First-principles data

Within r2SCAN shifted to the HSE06 gap + spin-orbit coupling, BaLaNpO6 [P-31c] is found to have a refractive index at 589 nm (E ⊥ c) of 2.08 and a n (E ∥ c, λ = 589 nm) of 1.92.

Tl6MnCl8 [Fm-3m] was studied in hybrid DFT (HSE06), where its largest absolute integrated magnetization in any Mn atomic sphere equals 4.53 Bohr magnetons.

Within r2SCAN+rVV10, InNb3Te3 [P21/m] is found to have a centroid of the occupied Te 5s PDOS (E_F = 0) of -11.80 eV, a tellurium 5p occupation number per atom of 4.2 and a centroid of the occupied Te 5p PDOS (E_F = 0) of -3.41 eV.

Na2Cu2TeO6 [C2/m] was studied in r2SCAN+U, where its mean Bader basin volume V_Bader of Na equals 8.2 Å³, its mean Bader basin volume V_Bader of Cu equals 10.2 Å³, its mean Bader basin volume V_Bader of Te equals 8.6 Å³ and its mean Bader basin volume V_Bader of O equals 14.7 Å³.